Simulation summary

| compound | symmetry | case | functional | remark | result |
|---|---|---|---|---|---|
| GaInO4Zn | P2/m | Hg dopant on a Ga site, with its cations ordered, net spin 1 μB at charge 0 and 0 μB at charge -1 | HISS + one-dimensional multiphonon theory with HSE06 coupling | other routes probably dominate; such values missed their lab check badly, and real capture can be far faster | hole capture cross section by direct multiphonon emission at 300 K for the defect in charge state -1 4.2e-18 cm² |
| α-cristobalite SiO2 (101) with silanol number α_OH = 4.9 nm⁻² (single silanols) | - | N atom (in C4H11NSi; bonded to 2 C and Si; accepting an H bond from O) of the adsorbed product of the step O-SiMe2(NMe2)* + H → O-SiMe2(NMeCH2)* + H2 (earlier: SiMe2(NMe2)2 binds at O-H and loses NMe2 as HNMe2), coverage 0.61 per nm² | r2SCAN ΔSCF on r2SCAN+rVV10 geometries | not checked against measurements; the product may have lower forms | N 1s CLS (ref.: N bonded to 2 C and 1 Si in BDMADMS gas) 1.10 eV; initial-state contribution to the N 1s core-level shift relative to N bonded to 2 C and Si in gas-phase SiMe2(NMe2)2 1.78 eV; screening contribution to ΔBE(N 1s) relative to N bonded to 2 C and Si in gaseous (CH3)2Si[N(CH3)2]2 -0.68 eV |
| SiF4 adsorbed on the Ru(0001) surface | - | - | rev-vdW-DF2 | - | change in zero-point energy upon adsorption 0.01 eV; Bader charge on the adsorbate (net) -0.08 e; work function change upon adsorption at one adsorbate per 1.02 nm² -0.09 eV; maximum harmonic vibrational wavenumber of the adsorbate 981 1/cm |
| H-containing amorphous SiBCN (8 at.% H, simulated as Si28B24N54C8H10) | - | reaction Si-C + H2O → Si-OH + H-C of one molecule with one Si-C bond, at one 1.81 Å bond picked as typical, with the attacked Si bonded to 2 N and 2 C, and the leaving C to 2 B and 2 Si at angles of 81°, 104° and 132° to the bond | rev-vdW-DF2 on r2SCAN+rVV10 geometries | barely checked against measurements; the glass is a bond-switching model; other bonds change too; this glass's gap and easiest reactions may be those of defects; probably about 0.2 eV too low, to judge by coupled cluster on molecules; the attacked bond doesn't fully break | ΔE‡ (relative to the separated gas molecule and glass) 2.30 eV; transition-state energy above the molecule's lowest state beside the bond 3.01 eV |
| amorphous In-Ga-Zn-O (In:Ga:Zn = 1:2:1) | - | Ga atom (neighbours O at 1.87, 1.87, 1.90, 1.92 and 2.17 Å; nearest metal Zn at 3.08 Å; 4.19 Å from the defect) at an O vacancy (charge +1; the missing O was bonded to 3 Ga; nearest metals Ga at 1.7 Å, Ga at 2.7 Å, Ga at 3.2 Å, Zn at 3.3 Å and Zn at 3.4 Å) | HSE06 on r2SCAN geometries | not checked against measurements; a learned potential made the glass; this method's Ga and In couplings were 30 to 70% too small in two measured radicals; the isotropic part lacks core polarization; this form is never the stable one in HSE06 | isotropic hyperfine parameter for ⁶⁹Ga 58.2 MHz; ⁶⁹Ga principal HFCC (smallest in magnitude) 56.9 MHz; principal ⁶⁹Ga hyperfine coupling constant of intermediate magnitude 57.8 MHz; ⁶⁹Ga hyperfine coupling A_zz (largest-magnitude principal value) 59.9 MHz |
| zinc-blende SiGe | F-43m | vacancy of Ge next to a vacancy of Si, an ordered alloy, charge -2, spin 1, about Cs symmetry, nucleus: Ge with 4 Si at 2.40 to 2.43 Å, 4.06 Å from the atom with the most spin, mean of 2 alike | HSE | the isotropic part lacks core polarization | principal HFCC A(⁷³Ge), smallest in magnitude -5.21 MHz; intermediate-magnitude principal value of the ⁷³Ge hyperfine tensor -5.36 MHz; ⁷³Ge principal hyperfine coupling constant (largest in magnitude) -8.06 MHz |
| gas-phase reaction Ca(dmp)2 → Ca(dmp) + dmp | - | dmp: 3-dimethylaminopropyl | a collision-limit estimate on ωB97M(2)//PBE0-D3(BJ) | not checked against measurements | upper-limit estimate of log10(k_∞ / s⁻¹) at T = 200 °C -9.8; upper-limit estimate of log10(k_∞ / s⁻¹) at T = 300 °C -4.4; upper-limit estimate of log10(k_∞ / s⁻¹) at T = 400 °C -0.6 |
| dissociative ionization of gaseous RhOI into RhI + O⁺ + 2 e⁻ by electron impact | - | - | B2GP-PLYP-D3(BJ)//ωB97X-D3(BJ) | not checked against measurements | minimum energy thermochemically required for the reaction at 0 K 17.68 eV |
| C2SiTi3 | P6_3/mmc | W dopant on a Si site | r²SCAN | - | Bader charge on W -0.72 e; W site moment, m(W) 0.0 μB; V_rel 5.6 Å3; shortest W-Ti interatomic distance 2.75 Å; shortest W-Si interatomic distance 2.82 Å |
| polar orthorhombic (Pca21) Hf0.5Zr0.5O2 | - | clamped to the polar phase's (111) plane at -2% biaxial strain, in its own lowest orientation, one quasi-random Hf16Zr16O64 cell | r²SCAN | not checked against measurements | calculated band-gap energy 4.59 eV |
| the gas-phase ion-pair formation e⁻ + Al(MeCp)Me → Al(MeCp)⁺ + CH3⁻ + e⁻ | - | - | ωB97M-V//ωB97X-D3(BJ) | not checked against measurements | minimum energy thermochemically required for the reaction at 0 K 8.46 eV |
| a-TiO2 (4.1 OH/nm²) | - | reaction O-H* + MoCp2H2 → O-MoH2(C5H5)* + CpH (MoCp2H2 = bis(cyclopentadienyl)dihydridomolybdenum), 1.46 nm² cell | r2SCAN+rVV10 | this method missed its lab check on barriers; a lower path may exist; one patch of a glass that a learned potential made | activation barrier relative to the adsorbed state 1.43 eV; transition-state energy referenced to the reactants at infinite separation 0.10 eV |
| the reaction CHNH2* → CNH2* + H* on Ni/Si-terminated NiSi(111) | - | - | harmonic transition-state theory on optB88-vdW//rev-vdW-DF2 | the same calculation in rev-vdW-DF2 missed its lab check on barriers | lg(k_fwd/s⁻¹) at 200 °C 1.7; lg(k_fwd/s⁻¹) at 300 °C 3.9; lg(k_fwd/s⁻¹) at 400 °C 5.5; log10 of the backward rate constant in site⁻¹ s⁻¹ at 300 °C and unit coverages 5.7 |
| a-HfO2 (6.7 OH/nm²) | - | reaction Hf(MeCp)2Me2 → Hf(MeCp)2Me* + Me* (Hf(MeCp)2Me2 = dimethylbis(methylcyclopentadienyl)hafnium), 1.19 nm² cell | HSE06-D3(BJ)//r2SCAN+rVV10 | not checked against measurements; one patch of a glass that a learned potential made; other bonds change too | ΔE, separated reactants → adsorbed products, annealed surface -1.38 eV |
| Ga dangling bond (backed by two Sb and one O) with added H near the interface of Al2O3 on Ga-terminated GaSb(001) | - | 0.0 Å into the GaSb from interface 1, the upper cation-terminated (001) face of GaSb against Al2O3 | HSE | one site in one model; shallow levels aren't counted; a lower structure may be missing | thermodynamically stable charge state for all Fermi levels in the GaSb gap 0.00 e |
| Ge(100)-2×1 surface saturated with H–Ge–Ge–OH dimers, all oriented the same way within a row | - | surface O atom (bonded to H and Ge; level with the surface's top heavy atom; one of 4 alike) | r2SCAN+rVV10 | - | interatomic distance between bonded O and H atoms 0.96 Å; interatomic distance between bonded O and Ge atoms 1.80 Å |